First-principles data

compound  symmetry  functional  energy of formation [eV per atom]
Ac5SnTe4  I4/m  r2SCAN meta-GGA  -1.65
Ag1 B16 O48 Sr7 Zr8  P-1, triclinic  r2SCAN0  -3.12
Bi1 Pu2 Rh2  P4/mbm, tetragonal  r2SCAN+rVV10  -0.63
Mn2 Rh1 Sn3  Cmmm, orthorhombic  r2SCAN meta-GGA  -0.24
Al3 Fe3 Mn2  Immm, orthorhombic  r2SCAN meta-GGA  -0.19
TaTe4 (tantalum tetratelluride)  P4/ncc, tetragonal  r2SCAN+rVV10  -0.30
Ga3 Ge2 O14 Sr3 Ta1  P321, trigonal  r2SCAN meta-GGA  -2.60
Mg1 Pt2 Si1  Cmcm, orthorhombic  r2SCAN meta-GGA  -0.83
Ge16 Lu1 O56 Sc15  R-3m, rhombohedral  r2SCAN meta-GGA  -2.78
As2 S2 Se1  R-3m, rhombohedral  optB86b-vdW  -0.10
N26 Sb1 Y27  Fm-3m, cubic  r2SCANh  -1.85
Pt1 Se1 Te1  P3m1, trigonal  r2SCAN+D4  -0.43